Computed values

crystal; space group; case; method; N(E) within ~0.2 eV of EF [states/eV per atom]; strain-induced change in total energy [meV per atom]; mean in-plane stress σ∥ (positive = tensile) [GPa]
rhombohedral Rh2Cu3; R-3m, no. 166; (0001) biaxial strain, ε∥ = +1.5%, ε⊥ = 0; HSE03; 0.674; 7.358; 5.834